DFT results

GGA-PBE run on ordered Hf₀.₇₅Ti₀.₂₅S₂ (Pmm2, no. 25) finished: volume = 26.5 Å³ per atom
LDA run on tantalum tin sulfide TaSnS₄ (P3̄m1, no. 164) (remark: doubtful: it includes the strain energy of another functional's geometry) finished: formation energy = -0.69 eV per atom
PBE+D3(BJ) run on tin molybdenum sulfide SnMoS₄ (Cm, no. 8), (100)-plane biaxial strain: -1.5% finished: volume = 19.3 Å³ per atom
GGA-PBE run on gold scandium oxide AuScO₃ (C2/c, no. 15) finished: formation energy = -1.72 eV per atom